DFT results

[transition-state theory on r2SCAN+rVV10] Si(100)-(2×1), with one H on each dimer atom, etch step F2(g) → 2 F (together on a further Si), with the surface's Si-Si and Si-H parted (the first reaction of F2 near the Si-Si dimer bond of (*Si)2(*SiH)SiF), 1.18 nm² cell (remark: this method missed its lab check on barriers; another bond may react more easily; the saddle may be that of another motion): log10 of the reaction rate per free site (s⁻¹) from the gas at 1 Torr and 250 °C = 4.6, log10 of the reaction rate per free site (s⁻¹) from the gas at 1 Torr and 600 °C = 4.5
[transition-state theory on RPBE//r2SCAN+rVV10] otherwise H-terminated Ge(110), reaction Si3H8(g) → Si2H5* + SiH3* (dissociative adsorption) at two bonded surface atoms (bare Ge and bare Ge), 1.36 nm² cell (remark: r2SCAN+rVV10 missed its lab check on barriers): log10 of the reaction rate per free site in s⁻¹ from the gas at 1 Torr and 300 °C = -11.4, log10 of the reaction rate per free site in s⁻¹ from the gas at 1 Torr and 400 °C = -9.7, log10 of the reaction rate per free site in s⁻¹ from the gas at 1 Torr and 500 °C = -8.4